DFT results

According to PBEsol+DMFT, CoVO4 (space group C2/m) has a highest long-lived on-site d-electron moment in the paramagnetic (PM) phase of 0.059 Bohr magnetons and a largest instantaneous d-shell magnetic moment of 1.440 Bohr magnetons.

According to PBEsol+DMFT, the Ti₂V₂C₃N (11-20) surface (space group R-3m) (film 4.4 angstroms in thickness) has a highest long-lived on-site d-electron moment in the paramagnetic (PM) phase of 0.202 Bohr magnetons, a largest instantaneous d-shell magnetic moment of 1.787 Bohr magnetons and an effective mass enhancement of 1.193.

At the PBEsol+DMFT level, the (10-10) surface of Ir5Co (space group P-62m) (4.0 Å film) (remark: not the ground state) shows a highest long-lived on-site d-electron moment in the paramagnetic (PM) phase of 1.224 Bohr magnetons, a largest instantaneous d-shell magnetic moment of 1.761 Bohr magnetons and an effective mass enhancement of 1.613.

According to PBEsol+DMFT, Se substituting for C in CV2 (space group P-3m1) (1 in 9) has a highest long-lived on-site d-electron moment in the paramagnetic (PM) phase of 0.115 Bohr magnetons and a largest instantaneous d-shell magnetic moment of 1.816 Bohr magnetons.

At the PBEsol+DMFT level, TaRh₂Ga (space group P4/mmm) shows a highest long-lived on-site d-electron moment in the paramagnetic (PM) phase of 0.027 Bohr magnetons, a largest instantaneous d-shell magnetic moment of 1.210 Bohr magnetons and an effective mass enhancement of 1.047.

At the PBEsol+DMFT level, MnO (space group P4₂/mmc) shows a highest long-lived on-site d-electron moment in the paramagnetic (PM) phase of 4.736 Bohr magnetons and a largest instantaneous d-shell magnetic moment of 4.764 Bohr magnetons.

At the PBEsol+DMFT level, ordered Ba₀.₅Ca₀.₅RhGe (space group P4mm) shows a highest long-lived on-site d-electron moment in the paramagnetic (PM) phase of 0.044 Bohr magnetons and a largest instantaneous d-shell magnetic moment of 1.159 Bohr magnetons.

At the PBEsol+DMFT level, Ga₂TiO₅ (space group Cmcm) shows a highest long-lived on-site d-electron moment in the paramagnetic (PM) phase of 0.000 Bohr magnetons and a largest instantaneous d-shell magnetic moment of 1.160 Bohr magnetons.

At the PBEsol+DMFT level, FeAuSb₄ (space group P2₁/c) shows a highest long-lived on-site d-electron moment in the paramagnetic (PM) phase of 0.348 Bohr magnetons and a largest instantaneous d-shell magnetic moment of 1.707 Bohr magnetons.

At the PBEsol+DMFT level, a neutral Co vacancy in CoPt4 (space group I4/mmm) (25-atom cell) shows a highest long-lived on-site d-electron moment in the paramagnetic (PM) phase of 1.470 Bohr magnetons and a largest instantaneous d-shell magnetic moment of 1.897 Bohr magnetons.

At the PBEsol+DMFT level, the MnAl₂ (010) surface (space group Fddd) (film 7.9 angstroms in thickness) shows a highest long-lived on-site d-electron moment in the paramagnetic (PM) phase of 2.750 Bohr magnetons and a largest instantaneous d-shell magnetic moment of 3.056 Bohr magnetons.

According to PBEsol+DMFT, Cl substituting for O in RuO3 (space group P6322) (1 in 18) has a highest long-lived on-site d-electron moment in the paramagnetic (PM) phase of 0.187 Bohr magnetons and a largest instantaneous d-shell magnetic moment of 1.688 Bohr magnetons.

At the PBEsol+DMFT level, ordered Nb₀.₅Ta₀.₅GeSb (space group P4mm) shows a highest long-lived on-site d-electron moment in the paramagnetic (PM) phase of 0.068 Bohr magnetons, a largest instantaneous d-shell magnetic moment of 1.722 Bohr magnetons and an effective mass enhancement of 1.033.

At the PBEsol+DMFT level, the ScRuCoP₂ (100) surface (space group I-4m2) (film 5.7 angstroms in thickness) shows a highest long-lived on-site d-electron moment in the paramagnetic (PM) phase of 0.188 Bohr magnetons, a largest instantaneous d-shell magnetic moment of 1.453 Bohr magnetons and an effective mass enhancement of 1.230.

According to PBEsol+DMFT, the (010) surface of BaMnF4 (space group Cmc21) (22.6 Å film) (remark: not the ground state) has a highest long-lived on-site d-electron moment in the paramagnetic (PM) phase of 4.917 Bohr magnetons and a largest instantaneous d-shell magnetic moment of 4.925 Bohr magnetons.

At the PBEsol+DMFT level, ε-CoSi shows a highest long-lived on-site d-electron moment in the paramagnetic (PM) phase of 0.059 Bohr magnetons and a largest instantaneous d-shell magnetic moment of 1.315 Bohr magnetons.